Simulation summary

[DFT-r2SCAN] Hf2PSn (#194): reflectance at a wavelength of 450 nm = 48 %, reflectance at a wavelength of 550 nm = 49 %, reflectance at a wavelength of 633 nm = 50 %, reflectance at a wavelength of 650 nm = 51 %
[DFT-r2SCAN] Rb2BrF7 (C2/c): effective hole mass parallel to b = 21 m0
[r²SCAN+U] O3VY (#74): d_NN(V–O) = 1.97 angstrom, d_NN(Y–O) = 2.19 angstrom
[r²SCAN+rVV10] C17H10Br2O4S (#2): energy above the convex hull = 307 meV atom⁻¹, cohesive energy = 5.19 eV/atom, mass density = 1.99 g cm⁻³
[DFT-r2SCAN] Sr2EuOsO6 (P21/c): d_NN(Os–O) = 1.96 angstrom, d_NN(Eu–O) = 2.29 angstrom, d_NN(Sr–O) = 2.53 angstrom
[DFT-r2SCAN] Cu4Si2Zr (#136): modulus of the copper nuclear quadrupole coupling e²Qq/h = 5.26 MHz, highest-frequency Cu NQR line = 2.64 MHz, electric field gradient (EFG) V_zz at silicon nuclei = 1.66 ×10²¹ V/m², asymmetry parameter of the electric field gradient at Si = 0.63
[DFT-r2SCAN] N8Na3Ta3W (#166): electron density-of-states effective mass = 0.87 m0, conduction band effective density of states N_c at 300 K = 2e+19 per cm³, energy of the next conduction band above the lowest one = 0.13 eV, hole mass = 0.40 m0, hole DOS effective mass = 1.8 m0, hole effective density of states (Nv) at 300 K = 6.2e+19 per cm³
[DFT-r2SCAN] Al9Ba2Ni3 (#15): Bader partial charge averaged over Ba sites = 0.89 e, Bader partial charge averaged over Ni sites = -1.93 e, Bader partial charge averaged over Al sites = 0.45 e
[DFT-r2SCAN] CoRhSb2Zr2 (#6): E_form = -0.94 eV/atom
[DFT-r2SCAN] alpha-Ni2P2Th: electric field gradient (EFG) V_zz at thorium nuclei = -7.56 ×10²¹ V/m², asymmetry parameter of the electric field gradient at Th = 0.39, modulus of the thorium nuclear quadrupole coupling e²Qq/h = 568 MHz, highest-frequency Th NQR line = 166 MHz
[r²SCAN+rVV10] C2H12ClNNa2O8P2 (P21/m): 44 component of the elastic stiffness tensor in Voigt notation = 17.6 GPa, 55 component of the elastic stiffness tensor in Voigt notation = 10.2 GPa, 66 component of the elastic stiffness tensor in Voigt notation = 14.6 GPa, 15 component of the elastic stiffness tensor in Voigt notation = -2.7 GPa, 25 component of the elastic stiffness tensor in Voigt notation = -0.5 GPa, 35 component of the elastic stiffness tensor in Voigt notation = 2.6 GPa
[r²SCAN+rVV10] BaBi3 (#12) (remark: metallic, and in good metals electrons carry most of the heat): bulk-to-shear modulus ratio = 1.79, v_l = 2.51 km/s, speed of sound (transverse waves) = 1.42 km/s, mean sound velocity v_m = 1.58 km/s, Debye temperature θ_D = 141 K, minimum lattice contribution to the thermal conductivity = 0.27 W/m·K
[r²SCAN+U] F12K6Mn (#148): site-resolved magnetic moment (Mn) = 2.52 Bohr magnetons
[DFT-r2SCAN] BCaPdPt3 (#191): 11 component of the elastic stiffness tensor in Voigt notation = 262 GPa, 12 component of the elastic stiffness tensor in Voigt notation = 122 GPa, 13 component of the elastic stiffness tensor in Voigt notation = 110 GPa, 33 component of the elastic stiffness tensor in Voigt notation = 296 GPa, 44 component of the elastic stiffness tensor in Voigt notation = 44.4 GPa
[r²SCAN+rVV10] Br5LiPbTl2 (#36): n(Tl 6s) per atom summed over filled states = 2.0, DOS-weighted average of E − E_VBM over occupied Tl 6s states = -3.51 eV, n(Tl 6p) per atom summed over filled states = 0.8, n(Pb 6s) per atom summed over filled states = 2.0, DOS-weighted average of E − E_VBM over occupied Pb 6s states = -6.72 eV, n(Pb 6p) per atom summed over filled states = 1.4
[r²SCAN+rVV10 shifted to the HSE06 gap] BaBrKSe (#123): refractive index n (λ → ∞) = 1.93, ε_inf = 3.72, index of refraction n for 589 nm light = 2.01, Δn(λ → ∞) = 0.102, Δn at 589 nm = 0.135, V-number = 15
[r²SCAN+U] Sr2MnPdO6 (R-3m): E_form = -2.08 eV/atom
[DFT-r2SCAN] Au7Ga2Zn2 (#12): electric field gradient (EFG) V_zz at zinc nuclei = -7.01 ×10²¹ V/m², asymmetry parameter of the electric field gradient at Zn = 0.34, modulus of the zinc nuclear quadrupole coupling e²Qq/h = 20.7 MHz, highest-frequency Zn NQR line = 6.08 MHz, electric field gradient (EFG) V_zz at gallium nuclei = -10.6 ×10²¹ V/m², asymmetry parameter of the electric field gradient at Ga = 0.02
[DFT-r2SCAN] PdSn2Y (#129): Bader partial charge averaged over Y sites = 1.64 e, Bader partial charge averaged over Pd sites = -0.86 e, Bader partial charge averaged over Sn sites = -0.39 e
[r²SCAN+rVV10] CH2N4 (P1): energy above the convex hull = 330 meV atom⁻¹, cohesive energy = 4.36 eV/atom, mass density = 1.66 g cm⁻³
[r²SCAN+rVV10 shifted to the HSE06 gap] S2Cl2 (disulfur dichloride) (#43): refractive index n (λ → ∞) = 2.02, ε_inf = 4.08, index of refraction n for 589 nm light = 2.11, Δn(λ → ∞) = 0.113, Δn at 589 nm = 0.142, V-number = 15
[DFT-r2SCAN] Au5GaMg (#123): reflectance at a wavelength of 450 nm = 57 %, reflectance at a wavelength of 550 nm = 78 %, reflectance at a wavelength of 633 nm = 82 %, reflectance at a wavelength of 650 nm = 82 %
[DFT-r2SCAN] Ta2CAs (R3m): electric field gradient (EFG) V_zz at carbon nuclei = 0.02 ×10²¹ V/m², electric field gradient (EFG) V_zz at arsenic nuclei = -0.45 ×10²¹ V/m², asymmetry parameter of the electric field gradient at As = 0.00, modulus of the arsenic nuclear quadrupole coupling e²Qq/h = 3.38 MHz, highest-frequency As NQR line = 1.69 MHz
[DFT-r2SCAN] CaRh2Al3 (Cmcm): real part of the dielectric constant at a wavelength of 633 nm = -5.2, ε″(633 nm) = 12